First-principles data

compound	symmetry	system	method	remark	result
clean Si-Co-Si trilayer-terminated CoSi2(111)	-	Br atom (bonded to Si and Co of the surface) of reacted TiBr4 (split into Br3Ti (on Co and Si) and Br (on Co and Si)), coverage 0.91 per nm²	PBEsol ΔSCF on r2SCAN+rVV10 geometries	not checked against measurements; other products may be lower	Br 3d5/2 binding energy shift relative to Br bonded to Ti in gas-phase TiBr4 (work function of the adsorbate-free surface added) -1.64 eV
Zn-substituted 3C-SiC (F-43m, 1.56% of the Si sublattice, dopant concentration 7.6×10²⁰ cm⁻³)	-	periodic array of neutral dopants, at the undoped r2SCAN lattice, no spin-orbit coupling	TASK on r2SCAN geometries	not checked against measurements	ratio of doped to undoped valence-band velocity, folding-corrected, at the level for one hole per dopant 0.82; surviving spectral weight of the unfolded band (VB, at the energy for 1 hole/dopant) 61 %; Zn character of the VB at the one-hole-per-dopant Fermi level 5.1 %; pristine-crystal projected weight of the VB on the substituted atom at the level one hole per dopant would reach 0.4 %
Ir(acac)(CO)2 adsorbed on Ir(111) precovered with 5.0 C2H5 per nm²	-	1.61 nm² cell, acac: acetylacetonate	optB88-vdW//rev-vdW-DF2	a rough estimate, and no saddle	barrier to passage of the molecule through the surface layer, measured from the gas phase 0.74 eV
initially bare monoclinic HfO2(-111), then modified (O replaced by S: 0.8 per nm²)	-	recoil ejection of S from the surface, kick along the outward normal to the S atom, which has 3 S-Hf bonds to the surface and is outermost, 1.31 nm² cell at 0 K	r2SCAN meta-GGA	not checked against measurements	E_removal (neutral S to infinite separation, unrelaxed) 7.88 eV
amorphous Ga-Zn-O with Ga:Zn = 5:1	-	Ga atom (with a share of the trapped electrons; neighbours O at 1.85, 1.94, 2.01 and 2.19 Å; nearest metal Ga at 2.49 Å; 1.51 Å from the defect) at an O vacancy (charge 0; the missing O was bonded to 3 Ga; nearest metals Ga at 1.5 Å, Ga at 1.5 Å, Ga at 2.0 Å, Ga at 3.2 Å and Zn at 3.3 Å)	LAK on r2SCAN geometries	such values missed their lab check; a learned potential made the glass	⁷¹Ga quadrupole coupling constant (C_Q) -30.6 MHz; asymmetry parameter of the nuclear quadrupole interaction 0.39
SiCl adsorbed on the Si-terminated (112) surface of tetragonal WSi2 precovered with Si at 14.5 nm⁻²	-	1.24 nm² cell	rev-vdW-DF2	the surface itself rearranges; the layer rearranges into a lower form than its reference; the search may have missed a lower arrangement of the layer	minimum Si-Si bond length between adsorbate and surface 2.30 Å; d(Si–Cl) in the adsorbate 2.09 Å
amorphous SiO2 with 4.1 OH/nm²	-	reaction O-H* + SiMe2(NMe2)2 → O-SiMe2(NMe2)* + HNMe2 (first ligand exchange), 1.45 nm² cell	RPBE//r2SCAN+rVV10	r2SCAN+rVV10 missed its lab check on barriers; a higher saddle may lie on the way; one patch of a glass that a learned potential made; the saddle covers only a later part of the step	activation barrier, largest rise from a minimum to a saddle 1.31 eV
Cl substituting for Cu at the metastable form of the coincidence interface of Al-terminated θ-CuAl2(001) with Ta-terminated WC-type TaN(0001)	-	one solute atom per 1.08 nm², matched at 3:15 surface cells, rotated by 15°, TaN strained by 0.1% and -3.7%	DFT (PBEsol)	the same calculation in r2SCAN missed its lab check; an idealized interface, with no sites tried inside the TaN; the clean interface may be only metastable; may depend strongly on the coverage; the fracture surfaces are metastable; the conductor would break within itself first	Rice-Wang change in work of separation per solute atom, solute on the CuAl2 fracture surface (negative if embrittling) -3.24 eV
IrO2	P42/mnm	Bi on O's site	r2SCAN meta-GGA	-	q_Bader(Bi) 1.41 e; Bi site moment, m(Bi) 0 Bohr magnetons; relaxation volume ΔV_rel 17.3 Å³; nearest Bi–O separation 2.39 Å; nearest Bi–Ir separation 2.49 Å
hydrogen-doped cubic SrTiO3 (space group Pm-3m), 2.08% O-site substitution, 1.0×10²¹ cm⁻³	-	periodic array of neutral dopants, at the undoped r2SCAN lattice, no spin-orbit coupling	LAK on r2SCAN geometries	not checked against measurements	number of free electrons per dopant atom 1
hydroxylated wurtzite ZnO(0001), with 5.6 bridging OH per nm²	-	C atom (in C2H7GaNO; bonded to 3 H and N; one of 2 alike) of the adsorbed product of the step O-Ga(NMe2)2* + H2O → O-Ga(NMe2)(OH)* + HNMe2 (earlier: Ga(NMe2)3 monomer binds at O-H and loses NMe2 as HNMe2), coverage 0.92 per nm²	r2SCAN+rVV10	the slab has an unscreened polarization field; the product may have lower forms	shortest C-H bond distance 1.09 Å; longest C–H bond length 1.10 Å; bond length d(C-N) 1.47 Å; height along the surface normal, measured from the adsorbate-free slab's topmost heavy atom 1.4 Å
glassy Al3O3N	-	reaction Al-O + HCl → Al-Cl + H-O of one molecule with one Al-O bond, at one 1.83 Å bond picked as typical, with the attacked Al bonded to 4 O and 1 N, and the leaving O to 3 Al at angles of 114° and 129° to the bond	r2SCAN+rVV10	this method missed its lab check on reaction energies; a learned potential made the glass; other bonds change too; the search is unsure in glasses with a metal; the molecule falls apart with no barrier; the attacked bond doesn't fully break	ΔE_rxn (vs. free molecule + empty glass, negative = favourable) 2.90 eV
H/Si(100)-(2×1) with one H at each end of every dimer	-	reaction Si-H* + Pt(acac)2 → Si-Pt(acac)* + Hacac (ligand exchange on a hydrogen-ended surface), 1.18 nm² cell	HSE06-D3(BJ)//r2SCAN+rVV10 with a ωB97M-V cluster correction	not checked against measurements	ΔE from infinitely separated reactants to infinitely separated products -0.75 eV
gas-phase formation of Mo(PH2)Cl3 and HCl from MoCl4 and PH3 by protonolysis	-	-	r2SCAN-D4//ωB97X-D3(BJ)	the same calculation in ωB97M-V missed its lab check on transition metals' reaction enthalpies	molar reaction enthalpy ΔrH at T = 298 K 63.7 kJ/mol
amorphous In-Zn-O with In:Zn = 1:1	-	O atom (bonded to 4 Zn; 3.04 Å from the defect) at an O vacancy holding one H (charge -1; as H on metal; the missing O was bonded to 1 In and 2 Zn; nearest metals Zn at 1.7 Å, Zn at 1.9 Å, In at 2.1 Å, Zn at 3.3 Å and Zn at 3.5 Å)	LAK on r2SCAN geometries	such values missed their lab check; a learned potential made the glass; it may ionize in a larger cell; metals trap two of the electrons, and in HSE06 such forms are almost never as stable as charge +1; the sign means little, as η is near 1	NQCC C_Q for ¹⁷O 1.90 MHz
monoclinic ZrO2	P21/c	Nb on Zr's site next to Si on Zr's site, charge 0, spin 1/2, about C1 symmetry, nucleus: O with 3 Zr at 2.13 to 2.21 Å and 1 Nb at 2.24 Å, 2.24 Å from the atom with the most spin	HSE06 hybrid DFT	-	smallest-magnitude principal value of the ¹⁷O hyperfine tensor -2.55 MHz; ¹⁷O A-tensor eigenvalue of intermediate magnitude 3.86 MHz; ¹⁷O principal hyperfine coupling constant (largest in magnitude) 5.13 MHz; A_iso^core(¹⁷O) 0.52 MHz
amorphous indium gallium zinc oxide with an atomic ratio of In:Ga:Zn = 1:3:2	-	O atom (bonded to 2 In and 2 Zn; 3.75 Å from the defect) at interstitial H (charge -1; as a hydroxyl; nearest metals Ga at 2.3 Å, Zn at 2.4 Å, Zn at 2.7 Å, In at 2.8 Å and Ga at 2.8 Å)	r2SCAN meta-GGA	such values missed their lab check; a learned potential made the glass; metals trap two of the electrons, and in HSE06 such forms are almost never as stable as charge +1; includes a lasting rearrangement of the glass; the sign means little, as η is near 1	NQCC C_Q for ¹⁷O 1.76 MHz; asymmetry parameter of the nuclear quadrupole interaction 0.99
adsorbate-free GaP(001)-2×4 with mixed dimers	-	reaction AsH2C(CH3)3(g) → AsHC(CH3)3* + H* (dissociative adsorption; AsHC(CH3)3 goes to the Ga atom and H to the P atom) at the two atoms of one dimer (bare Ga and bare P), 2.36 nm² cell	RPBE//r2SCAN+rVV10	not checked against measurements	energy change on reactant adsorption (adsorbed minus separated) -0.21 eV; ΔE from reactants at infinite separation to product -0.46 eV
amorphous Ga-Zn-O with Ga:Zn = 1:5	-	O atom (bonded to 1 Ga and 3 Zn; 2.86 Å from the defect) at an O vacancy holding one H (charge +1; as H on metal; the missing O was bonded to 4 Zn; nearest metals Zn at 1.9 Å, Zn at 2.0 Å, Zn at 2.0 Å, Zn at 2.4 Å and Zn at 3.1 Å)	r2SCAN meta-GGA	not checked against measurements; a learned potential made the glass; without the cell's charged background, about 0.2 eV higher per unit of positive charge; with the core hole its sign may differ	O 1s binding energy shift in the initial-state approximation, relative to the O mean in the pristine film -0.23 eV; O 1s BE shift (initial state only, same atom, defective minus pristine) 0.14 eV
a free-standing (111) film of 5 cation layers cut from non-polar orthorhombic (Pbcn) Hf0.5Zr0.5O2	-	indexed on a 4.9 × 5.7 × 5.2 Å cell, Hf and Zr in alternate planes, in-plane lattice relaxed, with areas as cut, bare	r2SCAN+rVV10	this method missed its lab check; the film left that phase as it relaxed, and what it became depends on the search	interlayer relaxation between cation layers 1 and 2 relative to the bulk (numbered from the surface, averaged over both faces) 15.2 %; interlayer relaxation between cation layers 2 and 3 relative to the bulk (numbered from the surface, averaged over both faces) 15.6 %
amorphous Ga-Zn-O with Ga:Zn = 1:1	-	O atom (neighbours Ga at 1.80 Å (which has 4 O), Ga at 1.87 Å (5 O), Ga at 1.88 Å (5 O)), defect-free, quenched sample 2, 1 eV broadening, energy scale calibrated to ZnO's measured peak	LAK with a full core hole on r2SCAN geometries	such values missed their lab check; a learned potential made the glass	photon energy at which the O K-edge absorption cross section first reaches 0.25 Mb 533.02 eV; intensity-weighted mean energy of the O K-edge absorption (528–548 eV) 539.46 eV; O K-edge XANES peak energy (peak 1 of 3) 534.7 eV; O K-edge XAS peak position (peak 2 of 3) 539.3 eV; O K-edge photoabsorption peak location (no. 3 of 3) 542.2 eV
4H-SiC	P63mc	Si on C's site next to Ti on Si's site, 4H polytype, charge +3, spin 1/2, on the quasi-cubic site of C and the quasi-cubic site of Si, about Cs symmetry, nucleus: Si with 3 C at 1.87 to 1.91 Å, 2.65 Å from the atom with the most spin, mean of 2 alike	PBEsol on HSE06 geometries	the ground state is unsure	spin-up minus spin-down electron count in the atom's Voronoi cell 0.104 electrons
α-GaN	-	Ag-on-Ga substitution (AgGa), charge 0, spin 1, about Cs symmetry, nucleus: Ga with 4 N at 1.94 to 1.95 Å, 1.94 Å from the atom with the most spin, mean of 2 alike, the lower in axial coupling's size of 2 such	DD-PBE0 on HSE06 geometries	-	⁶⁹Ga quadrupolar coupling constant CQ 8.28 MHz; spin-up minus spin-down electron count in the atom's Voronoi cell -0.002 electrons
CuAl2	I4/mcm	randomly placed S atoms on Al sites, 11.9 per 100 lattice sites, or 18% of the Al sites, atoms at rest, averaged over directions	r2SCAN + Kubo-Greenwood on PBEsol geometries	the lattice partly rebuilt itself on relaxing	electrical resistivity in the T → 0 limit 112 μΩ-cm; concentration-normalised residual resistivity of the defects 9.4 μΩ cm per % of sites